Simulation summary

HSE06 + SOC predicts that holes in LiBO2 (I-42d) has a maximum PF/τ at 300 K of 24 ×10¹⁰ W/(m K² s), a maximum PF/τ at 600 K of 59 ×10¹⁰ W/(m K² s) and a maximum PF/τ at 900 K of 72 ×10¹⁰ W/(m K² s).